[PBEsol] H-terminated Si(110) (apart from the reaction site), band of the rock of SiH2 bonded to C and Si (mixed with the motion of the slab's own bonds; one mode per cell) at the reacting site before the step SiH2CH3* → SiH* + CH4(g) (at two bonded surface atoms (Si-SiH2CH3 and Si-H)), supercell cross-section 1.3 nm² (remark: not checked against measurements; less sure, as it couples to atoms that were held): infrared intensity I⊥ (per cell, field perpendicular to the surface plane) = 0.0 km/mol